[HSE06 hybrid DFT] Sn3PbS2Se2, sheet (remark: doubtful: the step to a band edge, which was taken from another method's bands, may not hold here): calculated electronic band gap = 1.67 eV